DFT results

Sr3Sb2S4Te2 (space group R-3m), neutral sulfur vacancy (V_S) (next to 3 Sb and 3 Sr), 33-atom cell | HSE06+D3(BJ) | calculated largest energy gap near the Fermi level 0.678 eV | calculated E_LUMO − E_HOMO 0.678 eV
Mg2Sc3Ni2, thin film exposing the (110) face, about 11 Å thick (on the ordered crystal's own axes), with In for the outermost Mg | DFT (PBEsol) | mean nearest-neighbour distance 2.618 Å | out-of-plane distance between the outermost atoms 9.618 Å | nearest-neighbor distance between a substituted site and the rest of the film 2.685 Å
Pt4Cu3Al3 (space group P3m1) | HSE06 hybrid DFT | density of states within about 0.4 eV of the Fermi energy 0.262 states/eV per atom
RbKAuSb (space group Amm2), antimony-site tellurium (Te_Sb) (10-fold site), 1 in 8 | r2SCAN meta-GGA (remark: doubtful) | length of lattice vector a 6.746 Å | c lattice constant 7.991 Å | average distance from the impurity site to the 2 nearest atoms 2.963 Å | relative variation of the volume per atom -0.042 %
Hg3ZnTe4 (space group R3m) | Stillinger-Weber (force field) | V/N 32 Å3/atom
Hf4Ta2Al3C3 (space group C2/c) | r²SCAN+SOC | density of states within about 0.4 eV of the Fermi energy 0.310 states/eV per atom
BaLaAl2O6 (space group Fm-3m), neutral oxygen vacancy (V_O), 40-atom cell | MS-B86bl | density of states within about 0.4 eV of the Fermi energy 0.492 states/eV per atom
carlfriesite (CaTe3O8), oxygen-site phosphorus (P_O) (site 2 of 4), 1 in 16 | r²SCAN+D3(BJ)-ATM | net μ_spin per cell 1 μ_B | max. atomic spin moment ms 0.172 μ_B
BaAu2SnS4 (space group I222), sulfur-site chlorine (Cl_S), 1 in 16 | TM | net μ_spin per cell 1 μ_B | max. atomic spin moment ms 0.248 μ_B
Hg6Zn5CdSe4Te8 (space group Fmm2) | DFT (PBEsol) | formation energy from the elements -0.3 eV atom⁻¹
Al5AsSb4 (space group I-4), neutral Al vacancy (next to 4 Sb), 40-atom cell, from the pure elements | PET-OMat-S (machine-learned potential) | energy of formation 2.5 eV
Y2SiS (space group I41/amd), (001) surface plane, 11.3 Å film | MS-PBEl | calculated energy band gap 0.0 eV
Mg2Ag2In, thin film exposing the (100) face, about 8 Å thick (on the ordered crystal's own axes), with Hg for the outermost Ag | DFT (PBEsol) | work function φ 4.0 eV
Co3Pt (space group I4/mmm), (100) surface plane, 5.4 Å film | DFT (PBEsol) | net magnetization 1.5 μB per atom
Cd3HgS3Se (space group Cm) | vdW-DF2 (remark: doubtful: the gap is so narrow that the bands may be inverted) | conduction-band effective mass 0.04 m_e
Ca2Pd2Bi (space group C2/c) | BLYP | density of states within about 0.2 eV of the Fermi energy 0.461 states/eV per atom
Ta2NiAl3 (space group P63/mmc), (10-10) surface, 8.8 Å film | DFT (PBEsol) | work function φ 4.2 eV
TiCoGe (space group P63mc), (10-10) surface plane, 3.4 Å film | DFT (PBEsol) | calculated energy band gap 0.0 eV
LaCo2SiP (space group I4mm), phosphorus-site carbon (C_P), 1 in 5 | DFT (PBEsol) | density of states within about 0.4 eV of the Fermi energy 0.742 states/eV per atom | spin polarization near EF 14.04 % | net μ_spin per cell 4.169 μ_B | max. atomic spin moment ms 0.498 μ_B
Sr2FeAlO6 (space group P4/mmm), aluminum-site zinc (Zn_Al), 1 in 4 | PBEsol+DMFT | largest paramagnetic-state d-shell local moment at long times 3.036 μ_B | largest unscreened (instantaneous) d-shell local moment 3.286 μ_B
Ba4Au3Al (space group Pmm2) | r2SCAN meta-GGA | length of lattice vector a 4.697 Å | b-axis lattice constant 4.818 Å | c lattice constant 12.32 Å
Ti2Sn (space group P63/mmc), tin-site antimony (Sb_Sn), 6.25% Sb | HSE06 hybrid DFT | density of states within about 0.4 eV of the Fermi energy 0.545 states/eV per atom
Al2CO (space group P-4m2) | GW (G₀W₀@r²SCAN) | calculated largest energy gap near the Fermi level 2.420 eV | calculated E_LUMO − E_HOMO 2.420 eV
RuNi2Pt2Pd (space group I-4m2) | DFT (PBEsol) | V/N 13 Å3/atom